Computed values

We ran HSE06 on a (001)-oriented surface of monoclinic Al1 Bi1 S2 (space group P2/c) (11.8 Å film) and found that its calculated energy gap is 0.00 eV.

When a (101) film of Co2 Fe6 N1 (about 8 Å thick (on the ordered crystal's own axes), with Cu for the outermost Co) is calculated with HSE06, the calculated energy gap is 0.00 eV.

We ran HSE06 on a (10-10)-oriented surface of trigonal In2 Sn7 (space group P-31m) (19.7 Å film) and found that its calculated energy gap is 0.00 eV.

We ran HSE06 on the (110) surface of MgNbCo2 (space group Fm-3m) (6.3 Å film) and found that its calculated energy gap is 0.00 eV.

When a (0001)-oriented surface of rhombohedral B1 La2 Pd6 (space group R-3m) (5.1 Å film) is calculated with r2SCAN+SOC, the calculated energy gap is 0.00 eV.

We ran HSE06 on triclinic Al1 Cu4 Ga3 Se2 Te6 (space group P1) and found that its calculated energy gap is 0.69 eV.

We ran r2SCAN+rVV10 on a sheet of ScBiSb2Se6 (space group Cm) (1 layer) and found that its calculated energy gap is 1.11 eV.

We ran LDA on SnGeO4 (space group Pmmm) and found that its calculated energy gap is 0.68 eV.

We ran GGA-PBEsol on a (100)-oriented surface of tetragonal Ni2 P1 Si1 Y1 (space group I4mm) (5.8 Å film) and found that its calculated energy gap is 0.00 eV.

We ran r2SCAN+rVV10 on tetragonal Co2 La1 O5 Sr1 (space group P4/mmm) and found that its calculated energy gap is 0.00 eV.

When a (100)-oriented surface of tetragonal Mo1 Nb5 Ti2 (space group I4/mmm) (4.6 Å film) is calculated with HSE06, the calculated energy gap is 0.00 eV.

When CoFCl (space group P21/m) is calculated with GW (G0W0 from r2SCAN), the calculated energy gap is 4.30 eV.

When a (11-20)-oriented surface of rhombohedral Cl6 Nb1 Rb1 (space group R-3m) (9.6 Å film) is calculated with HSE06, the calculated energy gap is 3.45 eV.

When monoclinic Al2 Cu4 Ga1 In1 O8 (space group C2/m) is calculated with r2SCANh, the calculated energy gap is 2.41 eV.

When a (001)-oriented surface of orthorhombic Ba1 C1 I1 N1 O1 (space group Pnma) (5.9 Å film) is calculated with HSE12s, the calculated energy gap is 5.29 eV.

When the (100) surface of Nb3MoCN2 (space group Immm) (4.4 Å film) is calculated with HISS, the calculated energy gap is 0.00 eV.